When the gas-phase dissociative electron attachment e⁻ + NbO(OMe) → NbO + OCH3⁻ is calculated with PBE0-D3(BJ)//ωB97X-D3(BJ) (remark: not checked against measurements), the thermochemical onset at 0 K is 2.59 eV.
When the gas-phase dissociative electron attachment e⁻ + SiMe3(StBu) → SiMe3 + StBu⁻ is calculated with r²SCAN-D4//ωB97X-D3(BJ) (remark: not checked against measurements), the thermochemical onset at 0 K is 1.68 eV.
When electron-impact cracking of ZrF2Cl2 gas to ZrFCl2⁺ + F + 2e⁻ is calculated with CCSD(T)//ωB97X-D3(BJ) (remark: not checked against measurements), the thermochemical onset at 0 K is 14.52 eV.
We ran r²SCAN-D4//ωB97X-D3(BJ) on electron-impact cracking of InHBr gas to InBr⁺ + H + 2e⁻ (remark: not checked against measurements) and found that its thermochemical onset at 0 K is 10.11 eV.
When the gas-phase dissociative electron attachment e⁻ + CoCl2(NCMe) → CoCl(NCMe) + Cl⁻ (NCMe: acetonitrile) is calculated with PBE0-D3(BJ)//ωB97X-D3(BJ) (remark: not checked against measurements), the thermochemical onset at 0 K is 0.01 eV.
We ran r²SCAN-D4//ωB97X-D3(BJ) on the reaction B(GeH3)Cl2(g) + e⁻ → BCl2(g) + GeH3⁺(g) + 2e⁻ (remark: not checked against measurements) and found that its thermochemical onset at 0 K is 11.36 eV.
We ran ωB97M-V//ωB97X-D3(BJ) on the gas-phase dissociative ionization e⁻ + IrCp(C2Me2)(CO) → IrCp(C2Me2) + CO⁺ + 2 e⁻ (C2Me2: 2-butyne) (remark: not checked against measurements) and found that its thermochemical onset at 0 K is 15.20 eV.
We ran PBE0-D3(BJ)//ωB97X-D3(BJ) on the gas-phase dissociative electron attachment e⁻ + SnMe(OH)2 → Sn(OH)2⁻ + CH3 (remark: not checked against measurements) and found that its thermochemical onset at 0 K is 0.26 eV.
We ran ωB97M-V//ωB97X-D3(BJ) on the gas-phase dissociative ionization e⁻ + Nb(NtBu)Br2 → Nb(NtBu)Br + Br⁺ + 2 e⁻ (remark: not checked against measurements) and found that its thermochemical onset at 0 K is 15.94 eV.
When the gas-phase dissociative ionization e⁻ + InMeBr → InBr⁺ + CH3 + 2 e⁻ is calculated with B2GP-PLYP-D3(BJ)//ωB97X-D3(BJ) (remark: not checked against measurements), the thermochemical onset at 0 K is 9.74 eV.
We ran B2GP-PLYP-D3(BJ)//ωB97X-D3(BJ) on H atom elimination from WHF5 upon gas-phase electron capture to leave the WF5⁻ anion (remark: not checked against measurements) and found that its thermochemical onset at 0 K is -0.33 eV.
We ran ωB97M-V//ωB97X-D3(BJ) on the HfFCl + F⁻ channel of DEA to gaseous HfF2Cl (remark: not checked against measurements) and found that its thermochemical onset at 0 K is 3.34 eV.